Computed values

formula & symmetry & case & theory & result \\
\hline
ZnPd2Cu & Fm-3m & -1.6% biaxial strain in the (110) plane & r2SCAN+SOC & electronic density of states near the Fermi level (within about 0.2 eV) 0.162 states/eV per atom; Fermi-surface average of vF 10.15 10⁵ m/s; ΔE vs. the undeformed cell 6.727 meV atom⁻¹; half-trace of the in-plane stress tensor (compression negative) -5.168 GPa \\
Pd₂AuAl₃ & P4/mmm & - & r²SCAN & electronic density of states near the Fermi level (within about 0.2 eV) 0.247 states/eV per atom; ħω_p (directional average) 7.753 eV; intraband plasma energy for polarisation parallel to the basal plane 7.943 eV; bare c-axis plasma frequency ωp,c 7.357 eV; product of resistivity and electron mean free path, averaged over directions 9.901 10⁻¹⁶ Ω m²; ρλ figure of merit for basal-plane transport 9.579 10⁻¹⁶ Ω m² \\
TaNi5 & Cmmm & -2.25% biaxial strain in the (001) plane & AM05 & electronic density of states near the Fermi level (within about 0.2 eV) 0.786 states/eV per atom \\
diplatinum silicide & Fm3̄m & - & LAK & electronic density of states near the Fermi level (within about 0.2 eV) 0.553 states/eV per atom; Fermi-surface average of vF 5.370 10⁵ m/s \\